## monoclinic Zn2AgCu3Sr4 in #8
MACE-MPA-0 (machine-learned potential) results
heat of formation: -0.2 eV per atom

## FePdNi4 in C2/m
r2SCAN results
heat of formation: -0.1 eV per atom

## Rb2Cu2Mn2Te3S in C2
r2SCAN results
remark: not the ground state
heat of formation: -0.8 eV per atom

## In4AlN5 in I-4m2
PBEsol+D3(BJ) results
remark: doubtful: it includes the strain energy of another functional's geometry
heat of formation: -0.3 eV per atom

## hexagonal Pt3Ti3Ge2Si in #189
LDA results
remark: doubtful: it includes the strain energy of another functional's geometry
heat of formation: -0.9 eV per atom

## orthorhombic MgCa4Te3S2 in #44
HSE06 results
remark: doubtful: it includes the strain energy of another functional's geometry
heat of formation: -1.8 eV per atom

## Ba2CaAg2S4 in C2/m
SOGGA results
remark: doubtful: it includes the strain energy of another functional's geometry
heat of formation: -1.4 eV per atom

## trigonal MnNaCs2H6 in #164
r2SCAN results
heat of formation: -0.2 eV per atom